First-principles data

Compound  Case  Method  Remark  Product-state length of the newly formed Ge–Si bond [angstrom]
Si₀.₅Ge₀.₅(100)(2×1) at 1 ML H coverage (one H on each dimer atom)  reaction Si-H* + GeCl4 → Si-GeCl3* + HCl, 1.22 nm² cell  r2SCAN+rVV10  one random arrangement of the alloy; other bonds change too  2.39